We ran HISS on GaAlS2Se (Cm) and found that its average electron effective mass is 0.26 m0.